## Ti$_{4}$CO (I4$_{1}$md)
DFT-r2SCAN results
volume: 13 Å³ per atom

## GdAl3C3 (P63/mmc), neutral Al vacancy (3-fold site), 42-atom cell, from the pure elements
DFT-r2SCAN results
remark: doubtful: it includes the strain energy of another functional's geometry
formation energy: 6.0 eV